Simulation summary

orthorhombic BaCr2O4 (Pmmn, #59) by r²SCAN+U → elastic constant (C11) 224 GPa, elastic constant (C12) 60.1 GPa, elastic constant (C13) 80.2 GPa, elastic constant (C22) 276 GPa, elastic constant (C23) 67.5 GPa, elastic constant (C33) 245 GPa